Computed values

## Pd9Cu2Zn (space group P4/mmm, no. 123), substitutional Al impurity at the Zn site (AlZn), 1/4 substitution
HSE06 results
substitution energy: -1.30 eV

## diantimony tritelluride (space group Fdd2, no. 43), substitutional Sn impurity at the Sb site (SnSb), 1/12 substitution
PBEsol results
remark: doubtful
substitution energy: -0.28 eV

## TlAuSe (space group C2/m), Bi substituting for Se, 1 in 12
PET-OMat-S (machine-learned potential) results
remark: doubtful: it relaxed to a cell whose proportions differ from the given one's by over 8%
substitution energy: 1.28 eV

## Y2ScAlN4 (space group C2/m), La substituting for Y, 1 in 8
PBEsol results
remark: doubtful: the cells may differ in a second way, such as a distortion that only some of them made, so their differences needn't come from the stated change
substitution energy: 1.70 eV

## VIr6Rh (space group P4/mmm), Fe substituting for Ir (next to 8 Ir and 4 Rh), 1 in 24
vdW-DF2 results
remark: doubtful: it includes the strain energy of another functional's geometry
substitution energy: -0.26 eV

## Y2TeSe (space group P63/mmc, no. 194), substitutional P impurity at the Se site (PSe), 1/8 substitution
HSE06 results
substitution energy: -0.38 eV

## MoPtNi2 (space group Pnma, no. 62), substitutional Au impurity at the Pt site (AuPt), 1/8 substitution
HSE06 results
remark: doubtful: it includes the strain energy of another functional's geometry
substitution energy: 1.33 eV

## SnSi7Ge8 (space group P-4m2, no. 115), substitutional Pb impurity at the Si site (PbSi) (site 3 of 4), 1/14 substitution
rev-vdW-DF2 results
remark: doubtful: it includes the strain energy of another functional's geometry
substitution energy: 0.92 eV

## SnTe3 (space group P4/mmm, no. 123), substitutional In impurity at the Sn site (InSn), 1/8 substitution
PBEsol results
substitution energy: 0.05 eV

## Cr6AlP (space group Pm-3, no. 200), substitutional Bi impurity at the P site (BiP), 1/4 substitution
MS-PBEl results
substitution energy: 4.16 eV

## MgPbSnS3 (space group P3m1, no. 156), substitutional Al impurity at the Sn site (AlSn), 1/4 substitution
AM05 results
remark: doubtful: it includes the strain energy of another functional's geometry
substitution energy: -0.07 eV

## SnSi3 (space group P-4m2, no. 115), substitutional As impurity at the Sn site (AsSn) (site 2 of 2), 1/6 substitution
BEEF-vdW results
substitution energy: 0.18 eV

## MgAg2TeSe4 (space group Imma, no. 74), substitutional Cu impurity at the Mg site (CuMg), 1/4 substitution
SevenNet-l3i5 (machine-learned potential) results
substitution energy: 2.48 eV

## Bi3Se4 (space group R-3m), I substituting for Se (6-fold site), 1 in 16
optB88-vdW results
remark: doubtful: it includes the strain energy of another functional's geometry
substitution energy: 0.51 eV

## 4H-germanium, Mo substitutional (MoGe) (site 2 of 2), 1/32 substitution
SevenNet-l3i5 (machine-learned potential) results
substitution energy: 2.95 eV

## LaCuNiGe2 (space group Cmme, no. 67), substitutional Al impurity at the Ge site (AlGe) (5-fold site), 1/12 substitution
HSE06 results
substitution energy: 0.71 eV